Calculated properties

| compound | space group | method | formation energy [eV per atom] | observed |
|---|---|---|---|---|
| cesium aluminum antimonide (Cs6AlSb3) | P21/m | r²SCAN+rVV10 | -0.64 | - |
| thallium magnesium manganese chloride (Tl2MgMnCl6) | P21/c | r²SCAN+U+rVV10 | -1.62 | - |
| Li4FeP6O18 | P1 | r²SCAN+U | -2.42 | - |
| NbGe2 (niobium digermanide) | I4/mmm | r²SCAN | -0.24 | NbGe2 (hexagonal, P6222): formation enthalpy = -87.1 kJ/mol, or -0.301 eV/atom (298 K, derived from disproportionation temperature and thermodynamic data) |